[RPBE on r2SCAN geometries] Ta5N6 in P63/mcm, interstitial V (remark: not checked against measurements): E_sol(V) vs. bulk V = 1.37 eV
[PBEsol on r2SCAN geometries] ZrB2 in P6/mmm, Cd on Zr's site, rich limits set by the pure elements or spontaneous vacancies, ignoring other compounds (remark: not checked against measurements; may not be converged with the cell's size): defect formation energy of dissolved Cd, Zr-rich chemical potentials, bulk Cd reference = 5.67 eV, defect formation energy of dissolved Cd, B-rich chemical potentials, bulk Cd reference = 2.42 eV
[PBE0-D3(BJ) on r2SCAN+rVV10 geometries] Na2Si2O5 in the amorphous state, one triplet O2 molecule, at one cell's lowest site, centred 2.37 Å from the nearest atom of the undisturbed glass, closest contact O to Na 2.58 Å (remark: not checked against measurements; a learned potential made the glass; bonds of the glass change; the search can miss sites where the gas takes an electron or reacts): solution energy E_sol (gas-phase reference, negative = bound) = 0.06 eV
[PBEsol on r2SCAN geometries] cubic ruthenium monosilicide in Pm-3m, #221, Pd_Si defect, rich limits set by the pure elements or spontaneous vacancies, ignoring other compounds (remark: not checked against measurements; may not be converged with the cell's size): defect formation energy of dissolved Pd, Ru-rich chemical potentials, bulk Pd reference = 0.98 eV, defect formation energy of dissolved Pd, Si-rich chemical potentials, bulk Pd reference = 1.90 eV
[RPBE on r2SCAN geometries] trigonal ditantalum nitride in P-31m, #162, Cr_Ta defect (remark: not checked against measurements): solution energy of Cr relative to bulk Cr and bulk Ta = 1.32 eV
[RPBE on r2SCAN geometries] tetragonal molybdenum disilicide in I4/mmm, #139, In_Mo defect (remark: not checked against measurements; may not be converged with the cell's size): solution energy of In relative to bulk In and bulk Mo = 5.32 eV
[optB86b-vdW on r2SCAN geometries] orthorhombic titanium monosilicide in Pnma, #62, W_Ti defect, rich limits set by the pure elements or spontaneous vacancies, ignoring other compounds (remark: not checked against measurements): defect formation energy of dissolved W, Ti-rich chemical potentials, bulk W reference = 1.50 eV, defect formation energy of dissolved W, Si-rich chemical potentials, bulk W reference = -0.05 eV
[PBEsol on rescaled r2SCAN geometries] cubic scandium trialuminide in Pm-3m, #221, bromine trapped by the aluminum vacancy, Br next to 4 Sc and 8 Al, including the vacancy's formation, Br taken from HBr with release of H2, removed Al referred to the pure element (remark: not checked against measurements): dissolution energy neglecting zero-point vibrations = 2.21 eV, energy of dissolution (r2SCAN ZPVE included) = 2.19 eV
[RPBE on r2SCAN geometries] tetragonal niobium trialuminide in I4/mmm, #139, Ti_Nb defect (remark: not checked against measurements): solution energy of Ti relative to bulk Ti and bulk Nb = 0.17 eV
[RPBE on r2SCAN geometries] ZrC in Fm-3m, Y on Zr's site (remark: not checked against measurements): solution energy of Y relative to bulk Y and bulk Zr = 1.77 eV
[optB86b-vdW on r2SCAN geometries] Ru2Al3 in I4/mmm, Ga on Ru's site, rich limits set by the pure elements or spontaneous vacancies, ignoring other compounds (remark: not checked against measurements): defect formation energy of dissolved Ga, Ru-rich chemical potentials, bulk Ga reference = 1.75 eV, defect formation energy of dissolved Ga, Al-rich chemical potentials, bulk Ga reference = 0.08 eV
[PBEsol on r2SCAN geometries] an extra Ir atom in amorphous GeSe, charge 0, mean over cells' lowest sites (remark: not checked against measurements; a learned potential made the glass; charge or spin leaves the guest in some cells; an electronic state is unsure): E_sol vs. bulk Ir = -0.61 eV, formation energy with μ_Ir set to the energy of an isolated Ir atom = -8.98 eV
[RPBE on rescaled r2SCAN geometries] cubic rhodium aluminide in Pm-3m, #221, iodine trapped by the rhodium vacancy, I next to 8 Al and 6 Rh, including the vacancy's formation, I taken from I2 gas, removed Rh referred to the pure element (remark: not checked against measurements): dissolution energy neglecting zero-point vibrations = 7.46 eV, energy of dissolution (r2SCAN ZPVE included) = 7.48 eV
[RPBE on r2SCAN geometries] RhSi in Pnma, Re on Si's site, rich limits set by the pure elements or spontaneous vacancies, ignoring other compounds (remark: not checked against measurements): defect formation energy of dissolved Re, Rh-rich chemical potentials, bulk Re reference = 2.42 eV, defect formation energy of dissolved Re, Si-rich chemical potentials, bulk Re reference = 4.00 eV
[r2SCAN+rVV10] amorphous La2Si2O7, one Ne atom, at one cell's lowest site, centred 2.55 Å from the nearest atom of the undisturbed glass, closest contact Ne to O 2.59 Å (remark: not checked against measurements; a learned potential made the glass): solution energy E_sol (gas-phase reference, negative = bound) = 0.01 eV, vibrational zero-point contribution to the solution energy E_sol = 0.03 eV
[r2SCAN] hexagonal molybdenum phosphide in P-6m2, #187, Li_Mo defect (remark: not checked against measurements): solution energy of Li relative to bulk Li and bulk Mo = 1.08 eV
[PBEsol on rescaled r2SCAN geometries] tetragonal titanium aluminide in P4/mmm, #123, chlorine trapped by the titanium vacancy, Cl next to 4 Ti and 4 Al, one Al atom moved from its own site to a site of Ti, including the vacancy's formation, Cl taken from Cl2 gas, removed Ti referred to the pure element (remark: not checked against measurements; run without spin, though r2SCAN would give the crystal moments): dissolution energy neglecting zero-point vibrations = 1.07 eV, energy of dissolution (r2SCAN ZPVE included) = 1.09 eV
[r2SCAN] cubic cobalt disilicide in Fm-3m, #225, Re_i defect (remark: not checked against measurements): E_sol(Re) vs. bulk Re = 0.52 eV
[r2SCAN] interstitial Hf in amorphous Ti35Al15N50, relaxed from the largest voids, mean over sites (remark: not checked against measurements; a learned potential made the glass; an estimate, as the glass settled further at some sites): E_sol vs. bulk Hf = -1.08 eV
[r2SCAN+rVV10 on r2SCAN geometries] an extra W atom in amorphous Ta3N5, charge +6, Fermi level at mid-gap, mean over cells' lowest sites (remark: not checked against measurements; a learned potential made the glass; the glass settled further in some cells): E_sol vs. bulk W = -4.59 eV, formation energy with μ_W set to the energy of an isolated W atom = -12.94 eV
[PBEsol on r2SCAN geometries] hexagonal molybdenum monocarbide in P-6m2, #187, Ir_C defect, rich limits set by the pure elements or spontaneous vacancies, ignoring other compounds (remark: not checked against measurements; may not be converged with the cell's size): defect formation energy of dissolved Ir, Mo-rich chemical potentials, bulk Ir reference = 6.57 eV, defect formation energy of dissolved Ir, C-rich chemical potentials, bulk Ir reference = 7.01 eV
[PBEsol on r2SCAN geometries] Mo3Al in Pm-3n, Ga on Al's site (remark: not checked against measurements): solution energy of Ga relative to bulk Ga and bulk Al = 0.17 eV
[RPBE on rescaled r2SCAN geometries] cubic platinum in Fm-3m, #225, He_i defect, most stable site, He taken from He gas (remark: not checked against measurements; run without spin, though r2SCAN would give the crystal moments): dissolution energy neglecting zero-point vibrations = 4.99 eV, energy of dissolution (r2SCAN ZPVE included) = 5.10 eV
[optB86b-vdW on r2SCAN geometries] cubic hafnium carbide in Fm-3m, #225, Al_C defect (remark: not checked against measurements): defect formation energy of dissolved Al, carbon chemical potential from diamond, Al from its bulk = 4.90 eV
[optB86b-vdW on r2SCAN geometries] tetragonal tantalum in P42/mnm, #136, Ag_Ta defect, the lowest of the inequivalent sites (remark: not checked against measurements): E_sol(Ag) vs. bulk Ag = 0.63 eV
[DD-PBE0 on r2SCAN geometries] interstitial Ir in amorphous TiSi2O6, charge +1, Fermi level at mid-gap, mean over cells' lowest sites (remark: not checked against measurements; a learned potential made the glass): formation energy with μ_Ir set to the energy of an isolated Ir atom = -3.45 eV
[rev-vdW-DF2 on r2SCAN+rVV10 geometries] amorphous SiBCN (hydrogen content 8 at.%, cell composition Si28B24N54C8H10), one Xe atom, at one cell's lowest site, centred 2.94 Å from the nearest atom of the undisturbed glass, closest contact Xe to H 2.95 Å (remark: not checked against measurements; the glass is a bond-switching model): solution energy E_sol (gas-phase reference, negative = bound) = -0.53 eV
[optB86b-vdW on r2SCAN geometries] orthorhombic zirconium disilicide in Cmcm, #63, Ta_Si defect, the lowest of the inequivalent sites, rich limits set by the pure elements or spontaneous vacancies, ignoring other compounds (remark: not checked against measurements): defect formation energy of dissolved Ta, Zr-rich chemical potentials, bulk Ta reference = 0.71 eV, defect formation energy of dissolved Ta, Si-rich chemical potentials, bulk Ta reference = 1.71 eV
[PBEsol on r2SCAN geometries] hexagonal tungsten carbide in P-6m2, #187, Zn_W defect (remark: not checked against measurements): solution energy of Zn relative to bulk Zn and bulk W = 4.87 eV
[PBEsol on r2SCAN geometries] cubic zirconium nitride in Fm-3m, #225, In_Zr defect (remark: not checked against measurements): solution energy of In relative to bulk In and bulk Zr = 5.34 eV
[RPBE on r2SCAN geometries] hexagonal niobium disilicide in P6222, #180, Os_Nb defect, rich limits set by the pure elements or spontaneous vacancies, ignoring other compounds (remark: not checked against measurements): defect formation energy of dissolved Os, Nb-rich chemical potentials, bulk Os reference = 1.24 eV, defect formation energy of dissolved Os, Si-rich chemical potentials, bulk Os reference = -0.34 eV
[RPBE on r2SCAN geometries] Ta2C in P-3m1, K on Ta's site (remark: not checked against measurements): solution energy of K relative to bulk K and bulk Ta = 7.83 eV